Computed values

compound; space group; case; theory; result
PdCuSb2; P-3m1; -; PBEsol; "DOS near EF (about ±0.2 eV) 0.394 states/eV per atom; mean magnitude of the group velocity on the Fermi surface 7.754 10⁵ m/s; G_VRH 31.72 GPa; E_Hill 86.45 GPa; stiffness matrix element C11 140.4 GPa; stiffness matrix element C12 97.10 GPa"
HfScZr2; P4/mmm, no. 123; -; PBEsol; "DOS near EF (about ±0.2 eV) 1.407 states/eV per atom; mean magnitude of the group velocity on the Fermi surface 3.428 10⁵ m/s; G_VRH 41.27 GPa; E_Hill 107.2 GPa; stiffness matrix element C11 126.6 GPa; stiffness matrix element C12 68.81 GPa"
CaPd2Sb; R-3m; on the lattice of SrPd2Sb; HSE06; "DOS near EF (about ±0.2 eV) 0.356 states/eV per atom; mean magnitude of the group velocity on the Fermi surface 7.380 10⁵ m/s"
SbSnV6; Pm-3, no. 200; -; WC; DOS near EF (about ±0.2 eV) 1.193 states/eV per atom
ordered Pd2Ge0.5Si0.5; P4/mmm, no. 123; -; WC; DOS near EF (about ±0.2 eV) 0.325 states/eV per atom
FeMn2Ti3; P4/mmm, no. 123; +3% biaxial strain in the (001) plane; PBEsol+SOC; "DOS near EF (about ±0.2 eV) 0.820 states/eV per atom; maximum local spin moment 0.853 Bohr magnetons; largest magnitude of the atomic orbital moment μL 0.012 Bohr magnetons"
Au2CuInSn2; R3m, no. 160; -; r2SCAN; "DOS near EF (about ±0.2 eV) 0.312 states/eV per atom; free-carrier plasma energy averaged over all directions 6.427 eV; basal-plane Drude plasma energy ħω_p 6.506 eV; c-axis Drude plasma frequency 6.264 eV; mean ρ0 × λ over crystal directions 13.30 10⁻¹⁶ Ω m²; in-plane ρλ product 12.91 10⁻¹⁶ Ω m²"
MoV6; R-3, no. 148; +3% biaxial strain in the (0001) plane; r2SCAN+rVV10; "DOS near EF (about ±0.2 eV) 1.391 states/eV per atom; ΔE vs. the undeformed cell 11.74 meV per atom; mean in-plane normal stress in the tension-positive convention 4.159 GPa"
AuIrMg4Sn2; P-6m2, no. 187; -; MS-PBEl; DOS near EF (about ±0.2 eV) 0.254 states/eV per atom
NbVB8; C2/m; at 6 GPa; r2SCAN; DOS near EF (about ±0.2 eV) 0.304 states/eV per atom
ordered Sn0.3Si0.7; I-4m2, no. 119; -0.5% biaxial strain in the (001) plane; MS1; "DOS near EF (about ±0.2 eV) 0.092 states/eV per atom; ΔE vs. the undeformed cell 0.631 meV per atom; mean in-plane normal stress in the tension-positive convention -0.748 GPa"
Y3PtZn3Si2; P-62m; -; vdW-DF-cx; DOS near EF (about ±0.2 eV) 0.431 states/eV per atom
GaNTi2; R3m, no. 160; -; MS-B86bl; "DOS near EF (about ±0.2 eV) 0.446 states/eV per atom; mean magnitude of the group velocity on the Fermi surface 3.572 10⁵ m/s; E − E(P63/mmc) 27.05 meV per atom"
NPtSr2Zn; P4/mmm, no. 123; -; vdW-DF3-opt2; DOS near EF (about ±0.2 eV) 0.645 states/eV per atom
Ge2S2SeTe; P3m1, no. 156; -; rVV10; DOS near EF (about ±0.2 eV) 0.413 states/eV per atom
HfN3NbTi; I4mm, no. 107; at 1.5 GPa; LAK; DOS near EF (about ±0.2 eV) 0.309 states/eV per atom
CaGeRhSi2; I4mm, no. 107; on the lattice of SrRhGeSi2; HSE06; DOS near EF (about ±0.2 eV) 0.304 states/eV per atom
CuTiZr2; P42/mmc, no. 131; -; PBEsol; "DOS near EF (about ±0.2 eV) 1.296 states/eV per atom; G_VRH 41.36 GPa; E_Hill 110.8 GPa; stiffness matrix element C11 208.0 GPa; stiffness matrix element C12 68.03 GPa; stiffness matrix element C13 71.51 GPa"
CP2V2; C2/m, no. 12; -; LDA; DOS near EF (about ±0.2 eV) 0.406 states/eV per atom
AlCuPt2; Cmmm, no. 65; -; PBEsol; "DOS near EF (about ±0.2 eV) 0.295 states/eV per atom; mean magnitude of the group velocity on the Fermi surface 7.626 10⁵ m/s; G_VRH 83.68 GPa; E_Hill 222.7 GPa; free-carrier plasma energy averaged over all directions 6.001 eV; mean ρ0 × λ over crystal directions 10.90 10⁻¹⁶ Ω m²"
HfMo2Nb; Fm-3m, no. 225; -; HSE06; "DOS near EF (about ±0.2 eV) 0.994 states/eV per atom; mean magnitude of the group velocity on the Fermi surface 6.078 10⁵ m/s"
Hf3N3Nb; R3m, no. 160; -; HSE06; DOS near EF (about ±0.2 eV) 0.253 states/eV per atom
TaTi2Zr; Fm-3m, no. 225; -; PBEsol; "DOS near EF (about ±0.2 eV) 1.964 states/eV per atom; mean magnitude of the group velocity on the Fermi surface 3.267 10⁵ m/s; free-carrier plasma energy averaged over all directions 6.447 eV; mean ρ0 × λ over crystal directions 4.934 10⁻¹⁶ Ω m²"
ZrNiCuSi2; I-4m2; -; BLYP; DOS near EF (about ±0.2 eV) 0.303 states/eV per atom